gaseous AsMe2(NHMe) (name: dimethyl(methylamino)arsine) was studied in G0W0@ωB97X-D3(BJ)//ωB97X-D3(BJ) (remark: not checked against measurements), where its binding energy of occupied level 10, counted from the highest, with levels of like energy grouped equals 21.7 eV, its binding energy of occupied level 11, counted from the highest, with levels of like energy grouped equals 22.1 eV, its binding energy of occupied level 12, counted from the highest, with levels of like energy grouped equals 23.2 eV and its binding energy of occupied level 13, counted from the highest, with levels of like energy grouped equals 27.1 eV.
Within G0W0@ωB97X-D3(BJ)//ωB97X-D3(BJ), gaseous BClI2 (name: chlorodiiodoborane) (remark: not checked against measurements) is found to have a binding energy of occupied level 10, counted from the highest, with levels of like energy grouped of 21.5 eV, a binding energy of occupied level 11, counted from the highest, with levels of like energy grouped of 22.3 eV and a binding energy of occupied level 12, counted from the highest, with levels of like energy grouped of 26.4 eV.
Within G0W0@ωB97X-D3(BJ)//ωB97X-D3(BJ), gaseous SiF3(NHMe) (name: trifluoro(methylamino)silane) (remark: not checked against measurements) is found to have a binding energy of occupied level 10, counted from the highest, with levels of like energy grouped of 20.1 eV, a binding energy of occupied level 11, counted from the highest, with levels of like energy grouped of 22.9 eV, a binding energy of occupied level 12, counted from the highest, with levels of like energy grouped of 28.4 eV, a binding energy of occupied level 13, counted from the highest, with levels of like energy grouped of 37.6 eV and a binding energy of occupied level 14, counted from the highest, with levels of like energy grouped of 38.4 eV.